First-principles data

When KHgScSe3 in Cmcm, No. 63 is calculated with r2SCAN+rVV10, the magnetic moment per atom is 0.00 μ_B/atom. When LaPtCd in P-62m, No. 189 is calculated with r²SCAN, the magnetic moment per atom is 0.00 μ_B/atom. When FeInSe2 in C2/m, No. 12 is calculated with r2SCAN+rVV10, the magnetic moment per atom is 0.00 μ_B/atom. We ran r²SCAN on CrB-type ZrNi and found that its magnetic moment per atom is 0.00 μ_B/atom.